Relaxed structures from a DFT study of these cases:
- W on Zn's site with added H near the interface of amorphous Al2O3 on amorphous InGaZn4O7
- W on Zn's site near the interface of amorphous Al2O3 on amorphous InGaZn4O7

They can include metastable forms and reference structures, such as a clean host or a free molecule. Learned potentials proposed many of the starting structures, and made any amorphous part.

A periodic cell (Al52Ga11HIn11O155WZn43, charge +3), relaxed in r2SCAN:
274
Lattice="11 0 0 0 11 0 0 0 25.5228" pbc="T T T"
Al 3.634 1.389 0.044
Zn 3.59 4.428 0.041
Zn 0.567 1.371 0.166
O 5.55 3.96 0.17
O 8.562 7.766 0.181
Zn 2.283 6.968 0.338
Al 10.687 4.613 0.353
Zn 10.523 7.924 0.42
Zn 5.105 8.674 0.365
Ga 6.66 0.518 0.508
In 7.552 5.837 0.64
O 7.001 9.745 0.589
O 3.223 8.861 0.778
Zn 8.632 2.346 1.391
O 2.998 5.62 1.448
O 6.025 7.223 1.43
O 3.939 1.922 1.712
O 10.436 1.593 1.817
O 6.883 1.393 2.116
O 7.777 4.018 2.056
O 0.878 7.621 2.098
In 7.749 8.47 2.125
In 5.728 3.218 2.24
O 10.848 4.494 2.157
Zn 4.47 6.549 2.357
Zn 1.358 5.725 2.567
O 8.731 6.645 2.62
Zn 2.368 8.899 2.584
Zn 10.666 10.919 2.735
Ga 3.053 0.973 3.035
O 9.537 9.38 2.991
O 1.663 10.699 2.997
Zn 0.342 2.795 3.161
O 4.895 4.897 3.288
Zn 10.464 7.667 3.48
In 8.967 4.824 3.625
O 3.793 7.923 3.615
O 6.963 9.611 3.667
Zn 6.323 0.642 3.83
O 4.399 10.995 3.818
O 2.149 2.403 3.896
O 5.472 2.53 4.375
Zn 5.25 9.004 4.378
O 1.954 5.447 4.45
In 3.482 3.863 4.592
Ga 8.658 10.02 4.634
O 10.222 3.377 4.734
O 10.298 0.189 4.79
Zn 5.786 5.749 4.777
O 0.947 8.398 4.834
Zn 2.612 7.281 5.042
Zn 1.085 10.347 4.979
O 9.961 6.348 5.078
O 7.587 4.994 5.274
O 7.67 0.463 5.357
O 6.394 7.385 5.503
Zn 4.286 0.536 5.684
In 0.385 4.854 5.766
Zn 9.393 1.605 5.868
Ga 8.158 6.852 5.89
O 8.908 8.686 5.917
O 2.399 0.228 6.137
O 4.658 4.69 6.071
In 6.435 3.259 6.164
O 5.042 9.739 6.2
Zn 1.402 1.721 6.648
In 10.8 7.992 6.559
O 1.788 3.593 6.751
O 3.238 7.673 6.832
Zn 6.621 10.795 6.877
O 5.366 1.473 7.037
Zn 5.262 8.031 7.069
O 8.19 2.478 7.158
Zn 2.833 9.593 7.309
O 0.541 6.182 7.47
O 10.731 1.502 7.56
O 8.68 6.792 7.743
O 0.859 9.338 7.672
Zn 4.651 5.119 7.955
O 6.208 4.013 8.241
Zn 2.282 6.829 8.26
Zn 4.163 1.21 8.53
Zn 9.704 2.85 8.52
O 5.644 6.776 8.458
O 6.855 9.834 8.511
Zn 0.084 10.855 8.517
Ga 1.928 3.802 8.601
Zn 6.959 2.276 8.72
Zn 7.298 5.581 8.766
O 3.842 10.311 8.833
Zn 10.251 5.712 8.955
In 8.284 8.457 8.996
O 3.097 5.136 9.123
O 2.69 2.243 9.177
O 8.786 4.442 9.351
O 0.377 4.023 9.544
O 9.53 10.039 9.622
O 5.656 1.396 9.918
O 2.348 7.654 9.97
Zn 5.663 10.28 10.04
O 8.605 1.957 10.092
O 1.149 10.977 10.203
Zn 5.538 7.398 10.261
O 10.405 7.009 10.412
O 7.54 7.141 10.456
In 2.824 9.597 10.525
Ga 8.504 0.226 10.687
Ga 8.417 3.619 11.017
In 2.066 1.692 11.078
Zn 3.458 5.168 11.107
Ga 1.061 7.187 11.159
O 4.743 8.905 11.177
Zn 10.847 9.897 11.161
Ga 5.4 2.437 11.358
O 6.637 3.798 11.409
O 7.072 10.448 11.426
Zn 0.269 4.391 11.529
O 3.404 0.242 11.727
O 4.923 6.26 11.739
Zn 8.956 6.858 11.772
O 3.841 3.313 11.86
O 9.407 4.867 11.996
O 0.493 2.534 12.136
O 1.71 5.688 12.113
O 0.939 8.724 12.137
O 9.61 10.977 12.201
Zn 6.31 5.301 12.591
Zn 4.794 7.925 12.898
Ga 10.105 1.548 12.988
O 8.5 2.476 13.049
Zn 7.688 9.56 12.982
O 5.394 1.615 13.189
Al 3.945 0.471 13.336
H 4.725 4.786 13.354
O 8.904 8.037 13.433
O 2.977 1.842 13.816
Zn 10.858 8.455 13.784
Zn 9.029 4.458 13.893
O 3.139 7.527 13.859
Al 2.106 6.08 13.979
W 4.342 3.309 14.085
O 7.49 5.663 14.094
O 6.331 8.458 14.088
Ga 7.194 1.81 14.217
Zn 1.246 2.693 14.231
O 2.67 4.318 14.19
O 0.508 6.747 14.433
O 4.158 10.07 14.384
O 0.023 1.151 14.462
O 6.235 3.429 14.508
O 10.671 3.929 14.548
O 7.166 10.882 14.564
O 1.216 9.618 14.791
Al 7.672 7.376 14.888
Al 2.828 8.907 14.93
Al 5.771 9.848 15.266
O 4.637 4.913 15.517
Al 6.441 5 15.638
Al 0.263 10.878 15.597
O 7.989 1.796 15.923
O 4.063 2.681 15.88
O 9.613 10.164 15.941
O 2.242 5.996 16.076
O 6.491 6.701 16.113
Al 8.089 0.053 16.177
Al 0.554 6.69 16.192
O 8.98 7.411 16.225
O 1.529 3.214 16.315
Al 10.856 3.872 16.262
Al 3.019 4.28 16.262
O 5.343 0.184 16.589
O 3.204 8.441 16.59
O 7.815 4.422 16.676
O 6.672 9.139 16.658
O 10.547 5.478 16.912
O 0.86 0.48 17.058
O 0.42 8.241 17.072
Al 9.718 8.786 17.075
Al 4.807 1.749 17.198
O 9.978 2.886 17.325
Al 8.104 2.736 17.478
Al 8.822 5.694 17.516
Al 3.416 6.512 17.495
Al 1.558 1.936 17.612
Al 6.391 7.554 17.711
O 7.745 0.078 17.904
Al 1.97 8.771 17.871
O 3.252 1.543 18.019
O 6.152 2.641 18.009
O 3.231 4.698 17.963
Al 6.121 10.339 18.046
O 4.989 6.581 18.318
O 7.727 6.688 18.532
O 2.354 7.248 18.641
O 9.518 9.473 18.693
O 2.298 10.104 18.909
O 1.13 2.973 18.976
O 5.794 8.869 18.971
O 8.753 2.031 19.128
O 9.18 4.688 19.066
Al 10.207 3.174 19.165
Al 8.968 0.246 19.294
O 5.18 0.325 19.331
Al 3.388 0.42 19.366
Al 2.553 4.195 19.55
Al 5.787 3.163 19.673
O 6.46 4.766 20.014
Al 5.191 5.992 20.004
O 3.989 3.111 20.116
O 1.146 5.336 20.055
Al 8.149 5.696 20.123
Al 10.013 8.583 20.109
O 0.739 8.478 20.177
O 10.696 0.333 20.279
Al 1.989 7.012 20.36
O 9.304 7.077 20.45
Al 1.202 10.204 20.481
O 3.584 5.611 20.602
Al 5.003 8.695 20.561
O 7.799 10.827 20.596
Al 6.181 0.425 20.942
O 2.456 0.489 20.854
O 10.527 3.105 20.983
O 3.288 8.377 20.982
O 6.005 2.166 21.127
O 5.855 7.22 21.125
Al 0.577 4.44 21.44
O 5.286 10.048 21.625
Al 10.763 1.499 21.704
O 9.57 9.245 21.695
Al 4.357 2.668 21.85
O 2.189 3.834 22.035
O 8.385 5.59 22.009
O 1.832 6.668 22.148
Al 9.039 7.326 22.195
Al 8.437 10.52 22.265
O 0.965 10.132 22.403
Al 3.302 5.375 22.5
Al 2.372 0.384 22.636
O 9.257 1.169 22.553
O 4.02 1.192 22.77
O 4.734 4.134 22.809
Al 2.978 8.113 22.757
O 6.835 0.382 22.961
O 1.088 1.681 22.967
O 10.797 4.872 22.985
Al 5.986 7.266 23.049
O 7.639 7.993 22.981
O 4.226 6.876 23.131
Al 8.965 4.626 23.334
O 10.437 7.529 23.301
O 7.562 3.429 23.398
Al 10.622 9.352 23.399
Al 5.074 10.601 23.385
Al 7.905 1.714 23.549
O 3.275 9.889 23.498
Al 0.821 6.392 23.671
Al 1.673 3.322 23.778
O 8.962 9.987 23.936
Al 6.057 4.273 23.989
O 2.309 5.141 24.1
O 5.767 8.913 24.079
O 6.548 5.937 24.187
O 1.944 7.906 24.229
Al 7.704 8.906 24.56
O 3.059 2.777 24.747
Al 2.13 9.602 25.019
O 5.06 0.445 25.096
O 0.429 3.21 25.123
O 9.081 4.764 25.128
O 0.305 9.573 25.118
O 8.015 1.507 25.272
O 0.361 6.176 25.446
O 2.192 0.358 25.498

A periodic cell (Al52Ga11HIn11O155WZn43, charge -1), relaxed in r2SCAN:
274
Lattice="11 0 0 0 11 0 0 0 25.5228" pbc="T T T"
Al 3.613 1.361 0.01
Zn 3.536 4.416 0.073
Zn 0.548 1.36 0.19
O 5.509 3.953 0.171
O 8.55 7.727 0.169
Al 10.643 4.593 0.343
Zn 2.182 7.011 0.448
Zn 5.04 8.642 0.366
Ga 6.624 0.459 0.502
Zn 10.476 7.919 0.567
O 6.98 9.695 0.576
In 7.459 5.758 0.674
O 3.161 8.876 0.791
Zn 8.619 2.227 1.412
O 5.896 7.202 1.372
O 2.92 5.598 1.453
O 3.929 1.849 1.671
O 10.425 1.516 1.801
O 7.725 3.852 2.016
O 6.853 1.316 2.1
O 10.798 4.448 2.127
In 7.712 8.384 2.12
O 0.829 7.609 2.168
In 5.671 3.132 2.275
Zn 4.416 6.486 2.387
O 8.369 6.448 2.504
Zn 1.276 5.694 2.614
Zn 2.369 8.892 2.652
Zn 10.728 10.851 2.776
O 9.546 9.312 2.881
O 1.674 10.667 2.993
Ga 3.053 0.932 3.061
Zn 0.321 2.741 3.161
O 4.832 4.809 3.278
In 8.935 4.704 3.54
O 3.755 7.873 3.632
O 6.961 9.566 3.629
O 4.44 10.902 3.704
Zn 6.363 0.533 3.793
O 2.157 2.439 3.752
Zn 10.543 7.787 3.757
O 5.397 2.411 4.415
O 1.922 5.474 4.449
Zn 5.224 8.97 4.368
Ga 8.667 9.985 4.567
O 10.215 3.289 4.718
In 3.377 3.866 4.673
Zn 5.754 5.716 4.736
O 10.301 0.124 4.768
O 9.919 6.171 4.792
O 0.92 8.389 5.042
O 7.52 4.873 5.148
Zn 2.568 7.284 5.12
O 7.698 0.419 5.331
Zn 1.081 10.358 5.258
O 6.413 7.349 5.422
Zn 4.465 0.726 5.539
O 9.028 8.495 5.571
Ga 8.211 6.75 5.72
In 0.321 4.89 5.753
O 2.597 0.472 5.922
Zn 9.448 1.613 5.85
O 4.661 4.685 6.058
In 6.458 3.238 6.152
O 5.056 9.768 6.163
Zn 1.499 1.745 6.714
O 1.852 3.661 6.659
O 3.362 7.718 6.825
In 10.751 8.276 6.939
Zn 6.659 10.789 6.893
O 5.495 1.465 7.054
Zn 5.417 8.036 7.058
Zn 3.132 9.741 7.142
O 8.234 2.482 7.161
O 0.584 6.269 7.395
O 1.12 9.833 7.366
O 10.783 1.577 7.503
O 8.615 6.494 7.51
Zn 4.64 5.153 7.936
O 6.148 3.957 8.209
Zn 2.328 6.904 8.2
O 6.938 9.72 8.441
Zn 4.239 1.34 8.522
Zn 9.745 2.907 8.51
Ga 1.936 3.875 8.525
Zn 7.283 5.516 8.515
O 5.686 6.754 8.461
Zn 0.164 10.987 8.585
Zn 7.018 2.281 8.731
Zn 10.184 5.768 8.77
In 8.655 8.566 8.801
O 4.013 10.422 8.758
O 2.692 2.301 9.091
O 3.071 5.227 9.097
O 8.742 4.508 9.343
O 0.335 4.008 9.39
O 9.653 10.297 9.728
O 2.227 7.92 9.816
O 5.705 1.428 9.929
Zn 5.837 10.309 9.988
O 8.64 2.041 10.128
O 1.258 0.102 10.247
Zn 5.825 7.493 10.236
O 7.771 7.551 10.435
In 2.966 9.76 10.405
O 10.566 6.602 10.506
Ga 8.576 0.339 10.816
Ga 8.376 3.709 10.979
Zn 3.573 5.227 11.049
In 2.132 1.874 11.099
Ga 1.133 7.277 11.093
O 4.817 8.961 11.103
Zn 0.177 4.58 11.339
Zn 10.959 10.103 11.268
Ga 5.416 2.437 11.403
O 6.611 3.828 11.378
O 7.099 10.592 11.504
O 5.046 6.343 11.632
O 3.47 0.349 11.695
O 3.81 3.352 11.745
Zn 8.99 6.874 11.728
O 9.317 4.893 12.044
O 1.824 5.78 12.025
O 0.465 2.708 12.106
O 0.787 8.692 12.161
O 9.67 0.088 12.331
Zn 6.197 5.2 12.677
Zn 4.797 7.955 12.81
Ga 10.121 1.71 13.046
Zn 7.644 9.541 12.974
O 8.453 2.501 13.126
O 5.429 1.636 13.185
Al 3.959 0.575 13.321
H 4.635 4.934 13.319
O 8.855 8.034 13.496
O 2.959 1.956 13.734
Al 2.121 6.138 13.818
O 3.145 7.597 13.822
Zn 10.792 8.42 13.817
Zn 8.922 4.438 13.904
W 4.319 3.421 14.03
O 7.433 5.674 14.139
O 6.281 8.464 14.107
Zn 1.247 2.862 14.166
Ga 7.141 1.828 14.274
O 2.545 4.441 14.268
O 4.137 10.154 14.339
O 0.085 1.263 14.488
O 0.588 6.756 14.482
O 10.571 3.946 14.577
O 7.129 10.877 14.623
O 6.248 3.411 14.687
O 1.153 9.656 14.742
Al 7.62 7.371 14.904
Al 2.794 9.001 14.864
Al 5.707 9.854 15.279
O 4.608 4.944 15.53
Al 0.26 10.94 15.569
Al 6.416 4.971 15.666
O 4.02 2.679 15.893
O 8.021 1.777 15.974
O 9.622 10.188 15.962
Al 8.076 0.045 16.191
Al 3.007 4.252 16.219
Al 0.645 6.675 16.235
O 6.482 6.675 16.163
Al 10.821 3.889 16.27
O 2.299 6.032 16.282
O 8.936 7.436 16.288
O 1.481 3.246 16.361
O 3.205 8.712 16.523
O 5.312 0.185 16.622
O 7.811 4.434 16.735
O 6.571 9.104 16.682
O 10.544 5.51 16.924
O 0.861 0.481 17.063
O 0.451 8.236 17.094
Al 9.759 8.796 17.071
Al 4.775 1.776 17.156
O 9.972 2.904 17.36
Al 8.097 2.748 17.485
Al 8.813 5.731 17.519
Al 1.562 1.944 17.608
Al 3.406 6.304 17.675
Al 6.359 7.53 17.73
Al 2.036 8.812 17.812
O 7.718 0.003 17.924
O 6.142 2.607 18.038
O 3.241 4.549 18.028
Al 6.068 10.309 18.044
O 3.247 1.531 18.053
O 5.002 6.505 18.382
O 7.699 6.673 18.582
O 2.43 7.316 18.672
O 9.544 9.46 18.706
O 1.117 2.914 19.033
O 5.755 8.834 18.994
O 2.261 10.096 18.951
O 8.744 1.998 19.132
O 9.187 4.685 19.087
Al 10.194 3.157 19.172
Al 8.947 0.212 19.291
O 5.157 0.275 19.379
Al 3.367 0.409 19.391
Al 2.534 4.105 19.62
Al 5.778 3.108 19.691
O 1.143 5.338 20.041
O 6.462 4.705 20.06
Al 8.146 5.675 20.13
Al 5.206 5.935 20.061
Al 10.012 8.561 20.123
O 3.986 3.037 20.175
O 0.73 8.454 20.244
O 10.684 0.316 20.307
Al 1.972 7.024 20.369
O 9.318 7.048 20.463
Al 1.189 10.188 20.508
O 3.587 5.558 20.623
Al 4.98 8.653 20.576
O 7.795 10.793 20.607
O 2.453 0.45 20.9
Al 6.17 0.368 20.951
O 10.486 3.112 20.997
O 3.279 8.339 21.017
O 6.02 2.113 21.152
O 5.846 7.187 21.154
Al 0.528 4.468 21.434
O 5.284 9.994 21.644
Al 10.739 1.501 21.706
O 9.548 9.22 21.701
Al 4.389 2.602 21.883
O 2.133 3.834 22.003
O 8.357 5.579 22.009
O 1.815 6.639 22.154
Al 9.028 7.312 22.202
Al 8.43 10.496 22.278
Al 3.268 5.335 22.503
O 0.934 10.118 22.452
O 9.235 1.156 22.558
Al 2.341 0.357 22.686
O 4.01 1.146 22.802
O 4.706 4.088 22.816
Al 2.969 8.064 22.785
O 1.067 1.681 22.948
O 6.822 0.339 22.962
O 10.753 4.874 22.984
O 7.624 7.974 22.988
O 4.211 6.82 23.142
Al 5.971 7.237 23.067
Al 8.919 4.62 23.345
O 10.428 7.507 23.292
O 7.524 3.402 23.391
Al 10.604 9.315 23.441
Al 5.055 10.537 23.393
Al 7.873 1.689 23.546
O 3.264 9.829 23.493
Al 0.804 6.375 23.701
Al 1.643 3.307 23.768
O 8.949 9.962 23.944
Al 6.02 4.245 24.002
O 2.265 5.102 24.087
O 5.735 8.866 24.079
O 6.542 5.898 24.167
O 1.933 7.86 24.248
Al 7.7 8.867 24.58
O 3.04 2.768 24.732
Al 2.093 9.57 25.014
O 5.031 0.39 25.08
O 0.397 3.193 25.103
O 9.039 4.742 25.12
O 0.281 9.518 25.149
O 2.155 0.356 25.349
O 7.971 1.458 25.258
O 0.319 6.167 25.464

A periodic cell (Al52Ga11HIn11O155WZn43, charge +4, net moment 1 μB), relaxed in r2SCAN:
274
Lattice="11 0 0 0 11 0 0 0 25.5228" pbc="T T T"
O 2.174 0.325 0.052
Al 3.612 1.358 0.095
Zn 3.57 4.391 0.069
Zn 0.542 1.317 0.238
O 5.533 3.916 0.184
O 8.55 7.733 0.199
Al 10.683 4.566 0.389
Zn 2.24 6.975 0.428
Zn 10.51 7.894 0.423
Zn 5.093 8.648 0.423
Ga 6.64 0.497 0.535
O 6.993 9.725 0.62
In 7.541 5.797 0.665
O 3.216 8.844 0.829
Zn 8.616 2.32 1.423
O 2.99 5.582 1.468
O 6.029 7.182 1.454
O 3.922 1.906 1.753
O 10.409 1.559 1.865
O 6.859 1.382 2.142
O 7.756 3.994 2.089
O 0.893 7.587 2.063
In 7.747 8.438 2.149
O 10.845 4.464 2.187
In 5.696 3.191 2.268
Zn 4.467 6.506 2.374
Zn 1.358 5.687 2.606
O 8.761 6.628 2.643
Zn 2.353 8.876 2.662
Zn 10.699 10.894 2.813
O 9.53 9.364 2.995
Ga 3.037 0.937 3.08
O 1.661 10.667 3.074
Zn 0.341 2.763 3.183
O 4.898 4.861 3.325
Zn 10.468 7.645 3.447
In 8.971 4.803 3.646
O 3.807 7.875 3.64
O 6.95 9.555 3.694
Zn 6.328 0.564 3.818
O 4.414 10.955 3.81
O 2.135 2.385 3.921
Zn 5.211 9.006 4.424
O 5.371 2.468 4.468
O 1.959 5.42 4.475
In 3.468 3.836 4.639
Ga 8.654 9.992 4.641
O 0.967 8.327 4.746
O 10.295 0.15 4.825
O 10.223 3.354 4.755
Zn 5.742 5.802 4.8
O 9.97 6.298 5.111
Zn 2.635 7.248 5.082
Zn 1.075 10.277 5.155
O 7.557 5.022 5.255
O 7.647 0.427 5.359
O 6.37 7.4 5.588
Zn 4.351 0.662 5.657
Zn 9.379 1.594 5.828
In 0.406 4.811 5.791
Ga 8.146 6.851 5.889
O 8.917 8.659 5.905
O 2.492 0.296 6.134
O 4.648 4.718 6.092
In 6.42 3.306 6.156
O 4.979 9.779 6.227
In 10.818 7.917 6.483
Zn 1.376 1.703 6.608
O 1.845 3.565 6.76
O 3.268 7.68 6.858
Zn 6.585 10.802 6.882
O 8.174 2.506 7.069
O 5.388 1.491 7.16
Zn 5.296 8.097 7.167
O 0.862 9.473 7.298
Zn 2.939 9.644 7.302
O 10.719 1.506 7.536
O 0.62 6.187 7.467
O 8.704 6.827 7.732
Zn 4.671 5.138 7.971
O 6.23 4.04 8.248
Zn 2.376 6.773 8.27
Zn 9.654 2.897 8.395
Zn 0.015 10.779 8.39
O 6.757 9.755 8.483
Zn 4.103 1.164 8.608
Zn 6.888 2.241 8.636
Ga 1.975 3.698 8.619
O 5.616 6.793 8.553
Zn 7.3 5.634 8.731
Zn 10.315 5.751 8.915
In 8.298 8.51 8.93
O 3.92 10.257 8.913
O 8.834 4.543 9.235
O 3.135 5.029 9.167
O 2.584 2.114 9.284
O 0.383 3.967 9.472
O 9.493 10.099 9.563
O 8.5 2.077 9.928
O 5.613 1.425 9.973
O 2.631 7.527 10.015
O 1.176 10.583 9.975
Zn 5.822 10.366 10.111
O 10.574 7.079 10.334
O 7.595 7.215 10.439
Zn 5.602 7.444 10.354
In 2.944 9.562 10.625
Ga 8.732 0.437 10.709
In 1.539 1.353 10.939
Ga 8.485 3.718 10.882
Zn 3.538 5.337 11.086
Ga 1.208 7.22 11.11
Zn 10.756 9.73 11.156
Ga 5.567 2.553 11.342
O 4.903 9.021 11.329
O 6.742 3.95 11.387
Zn 0.46 4.399 11.368
O 7.277 10.7 11.489
O 10.314 0.69 11.654
Zn 9.07 6.992 11.67
O 9.613 4.82 11.845
O 3.154 0.333 11.912
O 5.012 6.283 11.896
O 4.097 3.503 12.037
O 1.775 5.722 12.132
O 1.288 8.785 12.058
O 0.88 2.751 12.315
O 9.455 8.787 12.544
Zn 6.588 5.455 12.616
O 8.421 2.292 12.865
Zn 7.68 9.482 12.88
Zn 4.761 7.927 12.957
Ga 10.219 1.979 13.06
O 5.526 1.651 13.211
Al 3.992 0.458 13.392
O 8.043 6.289 13.593
Zn 0.051 8.662 13.617
Zn 9.635 5.21 13.76
W 4.371 3.342 13.93
Ga 7.27 1.602 14.045
Al 1.896 6.089 13.97
O 3.134 7.423 14.025
O 0.135 6.721 14.109
O 6.416 8.432 14.095
O 0.15 1.063 14.321
O 3.284 1.792 14.321
Zn 1.45 2.546 14.26
O 2.838 4.444 14.299
O 5.876 4.378 14.267
O 10.482 3.646 14.399
O 4.198 9.988 14.395
O 7.234 10.766 14.577
O 1.254 9.568 14.88
Al 7.598 7.337 14.977
Al 2.857 8.861 15.036
H 4.13 6.412 15.279
Al 5.806 9.826 15.286
Al 0.305 10.912 15.576
O 7.801 1.844 15.832
O 1.625 5.931 15.836
O 9.125 7.725 15.851
O 4.22 5.79 16.03
Al 0.003 6.776 15.953
O 9.658 10.333 16.002
Al 8.113 0.136 16.145
O 4.633 3.313 16.091
Al 10.696 3.767 16.123
Al 5.947 4.82 16.107
O 6.62 6.485 16.141
O 1.455 3.21 16.223
Al 2.728 4.522 16.211
O 5.356 0.2 16.555
O 10.085 5.395 16.567
O 3.176 8.322 16.676
O 6.544 9 16.69
O 7.442 4.225 16.93
O 0.875 0.548 17.019
Al 4.856 1.831 17.133
O 0.321 8.165 17.085
Al 9.705 8.902 17.058
O 9.831 2.874 17.288
Al 1.594 1.973 17.564
Al 7.962 2.56 17.558
Al 8.638 5.34 17.627
Al 3.539 6.554 17.605
Al 6.439 7.497 17.799
O 7.71 0.066 17.85
O 3.287 1.554 17.906
O 3.026 4.788 17.923
Al 1.859 8.645 17.936
Al 6.072 10.3 18.058
O 6.16 2.442 18.188
O 5.104 6.454 18.424
O 7.832 6.641 18.489
O 2.413 7.21 18.725
O 9.444 9.442 18.709
O 2.226 10.085 18.834
O 1.097 2.968 18.912
O 5.827 8.806 19.019
O 8.755 1.944 19.15
Al 10.203 3.069 19.171
O 9.195 4.591 19.155
Al 8.937 0.177 19.335
Al 3.342 0.388 19.285
O 5.109 0.205 19.356
Al 2.518 4.213 19.541
Al 5.765 3.116 19.766
O 3.954 3.123 20.08
O 6.499 4.713 20.078
O 1.129 5.296 20.112
Al 5.219 5.93 20.14
O 0.717 8.444 20.103
Al 9.982 8.534 20.113
Al 8.194 5.628 20.222
O 10.66 0.279 20.27
Al 1.993 6.973 20.42
Al 1.177 10.176 20.449
O 9.283 7.035 20.49
O 3.575 5.587 20.637
Al 4.99 8.66 20.606
O 7.734 10.784 20.604
O 2.433 0.463 20.802
Al 6.11 0.378 20.982
O 10.56 3.018 20.974
O 3.267 8.352 21.02
O 5.902 2.108 21.186
O 5.859 7.194 21.189
Al 0.588 4.351 21.476
Al 10.744 1.421 21.728
O 9.542 9.209 21.692
O 5.26 9.993 21.684
Al 4.214 2.659 21.87
O 2.228 3.743 22.052
O 8.404 5.549 22.066
O 1.825 6.637 22.187
Al 9.029 7.301 22.241
Al 8.392 10.469 22.281
O 0.944 10.09 22.359
O 9.221 1.12 22.548
Al 2.351 0.331 22.611
Al 3.296 5.344 22.553
O 3.965 1.151 22.771
O 4.723 4.111 22.812
Al 2.966 8.085 22.808
O 6.811 0.338 22.991
O 1.069 1.623 22.977
O 10.804 4.79 23.009
O 7.625 7.968 23.019
Al 5.972 7.243 23.117
O 4.214 6.844 23.165
O 10.444 7.497 23.311
O 7.554 3.384 23.412
Al 8.968 4.566 23.385
Al 10.616 9.325 23.408
Al 5.044 10.569 23.432
O 3.238 9.861 23.53
Al 7.888 1.666 23.574
Al 0.822 6.348 23.712
Al 1.653 3.26 23.821
O 8.953 9.952 23.943
Al 6.043 4.226 24.007
O 2.284 5.081 24.11
O 5.745 8.878 24.126
O 6.542 5.891 24.209
O 1.94 7.863 24.278
Al 7.694 8.887 24.598
O 3.056 2.735 24.764
O 5.038 0.422 25.122
O 0.297 9.553 25.11
Al 2.121 9.577 25.072
O 0.416 3.152 25.161
O 9.072 4.708 25.168
O 8.003 1.473 25.298
O 0.336 6.128 25.46
